* InHg₂CuS₄ [I4̄], (103) facet: r2SCAN surface energy σ 0.43 J m-2
* BiAlMg₁₄ [P6̄m2], (202̄1) facet: r2SCAN surface energy σ 0.65 J m-2
* Ru₄TaHf₃ [P4/mmm], (118) facet: r2SCAN surface energy σ 2.59 J m-2
* Al₂Te₂Se [Imm2], (110) facet: r2SCAN+rVV10 surface energy σ 0.50 J m-2